Calculated properties

When the reaction [C2F3O2]* + Ru(tmm)(CO)3 → [C2F3O2]Ru(tmm)(CO)2* + CO (Ru(tmm)(CO)3 = tricarbonyl(trimethylenemethane)ruthenium) at a full inhibitor layer of CF3COOH (bound by CF3COOH + OH* → C2O2F3* + H2O; 3.4 per nm²), less one molecule per cell, on amorphous SiO2 with 4.1 OH per nm² (1.45 nm² cell, gas at 10 Pa) is calculated with transition-state theory on optB88-vdW//r2SCAN+rVV10 (remark: not checked against measurements; one patch of a glass that a learned potential made; the slab has a lower form; with estimated vibrations), the log10 k in s⁻¹ for the product desorption step at 250 °C is 12.7.